DFT results

According to PBE0-D3(BJ), the gas-phase reaction Hf(tBu)Cl3 → HfCl3 + tBu has a Hf-C internuclear distance to the outgoing ligand in the undissociated reactant of 2.174 Å, a total WMBO to the leaving ligand of 0.83, a relaxed force constant of the cleaved bond, before cleavage of 205 N/m, a net charge on the dissociating ligand in the undissociated reactant from Bader analysis of -0.44 e and a non-ZPE-corrected dissociation energy to fragments in their unrelaxed geometries of 322 kJ/mol. At the LAK on r2SCAN geometries level, an O atom (bonded to 2 Ga and 1 Zn; 2.60 Å from the defect) at an O vacancy holding one H (charge -1; as H on metal; the missing O was bonded to 3 Ga; nearest metals Ga at 1.5 Å, Ga at 1.7 Å, Ga at 2.1 Å, Ga at 3.2 Å and Ga at 3.4 Å) in Ga-Zn-O in the amorphous phase (Ga:Zn at. ratio 5:1) (remark: such values missed their lab check; a learned potential made the glass; metals trap two of the electrons, and in HSE06 such forms are almost never as stable as charge +1) shows a NQCC C_Q for ¹⁷O of 5.05 MHz. According to r2SCAN+rVV10, a regular Hf-O bond near the interface of orthorhombic Hf0.5Zr0.5O2(100) on amorphous SiO2 (0.2 Å into the orthorhombic Hf0.5Zr0.5O2 from interface 1, total charge 0, reaction: Hf-O + H2 → Hf-H + H-O) (remark: one path at one site in one model; not checked against measurements) has a forward activation energy of 2.44 eV, a back-reaction barrier, Eb,rev of 1.91 eV and an energy difference between final and initial states, E_f − Ei of 0.54 eV. According to RPBE at r2SCAN's lattice, Si on Ga's site next to Si on Ga's site in InGaZnO4 [P2/m] (Ga and Zn ordered in rows, charge +2, Ci but nearly C2h symmetry, local vibrational mode: the 2nd highest of 8) (remark: its lab check passed, but had no case like this) has a harm. freq. of 912 1/cm.